Computed values

[MACE-MPA-0 (machine-learned potential)] chalcopyrite ZnGeSb2: stiffness matrix element C44 = 22.04 GPa, frequency of the highest optical mode at Γ in the computed cell = 202.4 cm^-1, Poisson's ratio from the Hill-averaged bulk and shear moduli = 0.354, polycrystalline longitudinal elastic wave velocity v_l = 3.561 km/s, v_t (polycrystal) = 1.692 km/s, Debye temperature from elastic wave velocities = 183.6 K
[PET-OMAD-S (machine-learned potential)] NbZrHfN2 [R3m, #160]: stiffness matrix element C44 = 96.25 GPa, Poisson's ratio from the Hill-averaged bulk and shear moduli = 0.294